First-principles data

r2SCAN predicts that ZrNiP2 (P4/nmm) (r2SCAN structure) has a ballistic conductance per area (across the (001) plane) of 0.201 ×10¹⁵ S/m², a ballistic conductance per area (across the (100) plane) of 0.453 ×10¹⁵ S/m², a ballistic conductance per area (across the (110) plane) of 0.424 ×10¹⁵ S/m², a ballistic conductance per area (across the (101) plane) of 0.427 ×10¹⁵ S/m² and a ballistic conductance per area (across the (111) plane) of 0.412 ×10¹⁵ S/m².
HISS gives vacant O site in amorphous In–Ga–Zn oxide (In:Ga:Zn = 1:1:2) (N = 162 atoms, sample 8, EF − E_CBM = 0, with respect to ½O2) (remark: a learned potential made the glass; not checked against measurements; corrected for the glass's own relaxation) a lowest formation energy plus long-range migration barrier (charge +2) of 4.84 eV.
B3LYP-D4/C-PCM gives the second transition state in the aqueous oxidation of the Ge-Si bond of Ge(SiH3)(OH)2-SiH3 (a cluster model of SiGe) by peracetic acid (3 further explicit waters, etchant at 1 mol/L, multistep oxidation; at this point: Si-O forms and Ge-O breaks) a Ge-Si distance (bond to the leaving group) of 2.405 Å and a magnitude of the imaginary frequency of 91 cm-1.
RPBE gives diffusion of the Rh vacancy along the coincidence interface of RhAl(110) with O-terminated α-quartz SiO2(0001) (lattices matched 10:6 by surface cells, in-plane rotation 0°, SiO2 lattice strained to fit by 0.9% and -1.1%) (remark: the same calculation in r2SCAN missed its lab check; an idealized interface; metastable, as the host can rebuild around the defect) a segregation energy from the same defect in bulk RhAl (negative if bound) of -1.65 eV.
CCSD(T)//ωB97X-D3(BJ) gives the electron-attachment-induced cleavage of vapor-phase TaClBr2 into neutral TaBr2 and the atomic chlorine anion (remark: not checked against measurements; a ground state's spin is unsure) a thermochemical threshold energy at 0 K of 1.15 eV.
harmonic transition-state theory on rev-vdW-DF2 predicts that the elementary step CH3NH2* → CH3NH* + H* at the N/Ti-terminated (100) surface of TiN (remark: this method missed its lab check on barriers) has a log10 of the forward rate constant in s⁻¹ (200 °C) of 2.9, a log10 of the forward rate constant in s⁻¹ (300 °C) of 4.6, a log10 of the forward rate constant in s⁻¹ (400 °C) of 5.9, a log10 of the backward rate constant in s⁻¹ (300 °C, per site at unit coverages) of 9.0 and a log10 of the reaction probability per collision from the gas (300 °C) of -3.7.
ωB97M-V/SMD//B3LYP-D4 predicts that the aqueous cleavage of the Si-O bond of Si(OSiH3)2F-OSiH3 (a cluster model of SiO2) by HO2⁻ (keeping its O-O bond) (3 further explicit waters, etchant at 1 mol/L, associative path) (remark: this method missed its lab check) has an electronic energy of the reactant complex relative to the separated reactants of -46.8 kJ/mol, an electronic energy of the first transition state relative to the separated reactants (Si-O forms) of -48.2 kJ/mol, an electronic energy of the intermediate relative to the separated reactants (adduct) of -94.4 kJ/mol, an electronic energy of the second transition state relative to the separated reactants (Si-O breaks and H transfer) of -26.6 kJ/mol and an electronic energy of the product complex relative to the separated reactants of -89.8 kJ/mol.
HSE06+rVV10 on r²SCAN+rVV10 geometries gives a single Zn atom on free-standing graphene with a V4 pore formed by removing a C atom together with its three nearest neighbours, 6 rim atoms each capped by one H (remark: the same calculation in r2SCAN+rVV10 missed its lab check) a binding energy (at its deepest site, against the free atom, positive if bound) of 0.19 eV, an energy relative to the free atom (at the transition state for passing through) of 1.42 eV, an energy relative to an adatom on the pristine sheet (at its deepest site) of -0.03 eV and an energy relative to an adatom on the pristine sheet (at the transition state for passing through) of 1.57 eV.